DFT results

[rev-vdW-DF2] hydroxylated α-Al2O3(0001), with 15.3 bridging OH per nm², band of the O-H stretch of OH bonded to two Al (mixed with the O-H stretch of weakly hydrogen-bonded OH bonded to two Al; one mode per cell) at the reacting site after the step O-H* + SiH2Cl2 → O-SiH2Cl* + HCl, 1.4 nm² cell (remark: such values missed their lab check in r2SCAN+rVV10; the product may have lower forms): harmonic wavenumber = 3649 cm-1